RPBE//rev-vdW-DF2 gives the loss of one H atom from adsorbed SiHCl₃ to the Mo(110) surface, leaving SiCl₃* and H* (remark: it probably has a faster way to split; the saddle is mainly another motion than the bond's breaking; the top lies below the separated reactants or products) an energy of the transition state relative to the gas-phase reactant of 0.38 eV. RPBE//rev-vdW-DF2 predicts that the reaction Ru(cod)(CO)3* → Ru(CO)3* + cod* on Ru(0001) (cod: 1,5-cyclooctadiene) has an energy of the transition state relative to the gas-phase reactant of 0.88 eV.